First-principles data

a-SiO2 with a surface OH coverage of 4.1 per nm², Hf(NO3)4 adsorbed on a full inhibitor layer of bis(dimethylamino)dimethylsilane (bound by SiMe2(NMe2)2 + H* → SiC4H12N* + C2H7N; 2.1 per nm²), supercell area of 1.45 nm² by rev-vdW-DF2//r2SCAN+rVV10 (remark: not checked against measurements; one patch of a glass that a learned potential made; the slab has a lower form) → molecular ΔE_ads (negative for binding) -0.45 eV